First-principles data

formula, system, method, remark, biaxial strain of the CuBiP2Se6 layer [%], magnitude of the electrostatic potential step across a lone CuBiP2Se6 layer on this lattice [V], biaxial strain of the HfSe2 layer [%]
HfSe2 monolayer on a polar CuBiP2Se6 monolayer, "√3×√3 on 1×1 cells, rotated by 30°, the polar layer strained to fit", r2SCAN+rVV10, not checked against measurements, -1, 0.299, 0.00